Simulation summary

With SCAN, we obtain for Nb4CN3 (Cm) a density of states within about 0.4 eV of the Fermi energy of 0.343 states/eV per atom. With LDA, we obtain for Pt substituting for Rh in Rh (Fm-3m) (1 in 27) a density of states within about 0.4 eV of the Fermi energy of 1.356 states/eV per atom. With PBEsol, we obtain for Ni_Pt in L12 Pt3Y (Pm-3m, #221) (1 in 24) (remark: doubtful) a density of states within about 0.4 eV of the Fermi energy of 0.627 states/eV per atom. Calculations on TiHfC2 (R-3m, #166) with AM05 yield a density of states within about 0.4 eV of the Fermi energy of 0.162 states/eV per atom. With LDA, we obtain for Ga_Ni (next to 9 Al, 1 Cu and 4 Ni) in Al3CuNi2 (P4mm, #99) (1 in 8) a density of states within about 0.4 eV of the Fermi energy of 0.321 states/eV per atom. Calculations on Si_As (next to 4 Nb and 2 Ta) in Nb5TaAs3P3 (Cm, #8) (16.7% Si) with LAK yield a density of states within about 0.4 eV of the Fermi energy of 0.251 states/eV per atom. Calculations on neutral Mg_Li in Pt4MgLi (P-6, #174) (36-atom cell) with PBEsol yield a density of states within about 0.4 eV of the Fermi energy of 0.508 states/eV per atom. Calculations on neutral Vac_Si (site 6 of 6) in Si6CGe5 (P3m1, #156) (36-atom cell) with GFN1-xTB (tight binding) yield a density of states within about 0.4 eV of the Fermi energy of 0.234 states/eV per atom. Calculations on a neutral V vacancy (3-fold site) in Ta2VN3 (P3) (36-atom cell) with r2SCAN yield a density of states within about 0.4 eV of the Fermi energy of 0.240 states/eV per atom. With PBEsol, we obtain for Si5C3SnGe (Cm, #8) a density of states within about 0.4 eV of the Fermi energy of 0.168 states/eV per atom. With r2SCAN, we obtain for neutral H_i in In2NAs (R3m, #160) (under -2% of biaxial strain in the (0001) plane (on the ordered crystal's own axes), 28-atom cell) a density of states within about 0.4 eV of the Fermi energy of 0.167 states/eV per atom. Calculations on Ni substituting for Pt in TiCoPtAl (Pmmm) (25% Ni) with r2SCAN yield a density of states within about 0.4 eV of the Fermi energy of 0.460 states/eV per atom, an electron spin polarization in an energy window around EF of 48.79 %, a total spin moment per cell of 5.591 μB and a largest atomic spin magnetic moment of 1.409 μB. Calculations on Ga2MgP2 (P6_3/mmc, #194) with rSCAN yield a density of states within about 0.4 eV of the Fermi energy of 0.051 states/eV per atom. With PBEsol, we obtain for PtPdSi2 (Pmc2_1, #26) a density of states within about 0.4 eV of the Fermi energy of 0.257 states/eV per atom. With r2SCAN, we obtain for TaZrTi2Ge4Si4 (C222, #21) a density of states within about 0.4 eV of the Fermi energy of 0.270 states/eV per atom and a mixing enthalpy with respect to F222 TiTaGe2Si2 and F222 TiZrGe2Si2 of -3.493 meV atom⁻¹. Calculations on Sn2Ir (Fm-3m, #225) with r2SCAN yield a density of states within about 0.4 eV of the Fermi energy of 0.417 states/eV per atom.